According to harmonic transition-state theory on RPBE//rev-vdW-DF2, the reaction Ru(tmm)(CO)3* → Ru(CH2C(CH)CH2)(CO)3* + H* on Al-terminated RuAl(100) precovered with 22.3 Ru per nm² (1.61 nm² cell, tmm: trimethylenemethane) (remark: an adsorbed state may be short-lived; it may split as it lands; the program warned about an electronic state; the search may have missed a lower arrangement of the layer; may be too fast, as any rise to the separated fragments isn't counted) has a log10 of the forward rate coefficient in s⁻¹ at 200 °C of 7.7, a log10 of the forward rate coefficient in s⁻¹ at 300 °C of 8.7 and a log10 of the forward rate coefficient in s⁻¹ at 400 °C of 9.3.

At the DFT (PBEsol) level, the band of the symmetric N-H stretch of weakly hydrogen-bonded NH2 bonded to Hf and Si (one mode per cell) at the reacting site before the step N-Hf(NH2)(NEtMe)2* + NH3 → N-Hf(NH2)2(NEtMe)* + HNEtMe (earlier: Hf(NEtMe)4 binds at N-H and loses NEtMe as HNEtMe, then NH3 replaces the grafted group's NEtMe with NH2, releasing HNEtMe) on β-Si3N4(0001) with 6.0 NH2 and 6.0 NH per nm² (1.5 nm² cell) shows an average length of the stretching bonds of 1.027 Å.

According to DFT (r2SCAN), As_O in alpha-Al2O3 (R-3c, #167) has a nearest-neighbour As–O distance, charge state +4 of 1.76 Å and an off-center distance of the As dopant, charge state +4 of 1.15 Å.

According to r²SCAN+rVV10, layered hexagonal (held flat) AlN with Ca on 16.7% of the cation sites and Zr on 16.7% of the cation sites (clamped to the wurtzite phase's (0001) plane at 0% biaxial strain, one quasi-random Al32Ca8Zr8N48 cell) (remark: not checked against measurements) has an energy relative to the wurtzite film of 307.5 meV per formula unit.

At the ωB97M-V//ωB97X-D3(BJ) level, the gas-phase protolysis Ga(C2H5)F2 + HF → GaF3 + C2H6 (remark: this method missed its lab check on activation energies) shows an enthalpy of the singlet transition state relative to the separated reactants at 298 K of 46.8 kJ mol⁻¹.

According to TASK on r²SCAN geometries, hexagonal ZnO (P63mc) in which Mo substitutes for 1.39% of the Zn (dopant concentration 5.9×10²⁰ cm⁻³) (periodic array of neutral dopants, at the undoped r2SCAN lattice, site symmetry 3m, no spin-orbit coupling) (remark: the same calculation in HSE06 missed its lab check) has an electron conductivity effective mass of 0.477 m₀ and a bare plasma energy of 1.84 eV.

According to HISS, V_Sn in tetragonal rutile SnO2 (net spin 2 μB at charge -2 and 1 μB at charge -3) (remark: one charge is never the lowest (negative U)) has a generalised configuration coordinate offset ΔQ between the -2 and -3 charge states of 3.05 amu^½ Å and a largest atom displacement on changing charge state, -2/-3 of 0.18 Å.

According to ωB97X-D3(BJ), an intermediate in the formation of PtH2F4 and HF from PtHF5 and H2 by vapor-phase protonolysis (triplet, whose only reacting bonds are the old Pt-F and the new H-F) has a Σq_Hirshfeld (atoms of reactant 1) of -0.25 e and an integrated spin density on the atoms of reactant 1 of 1.00.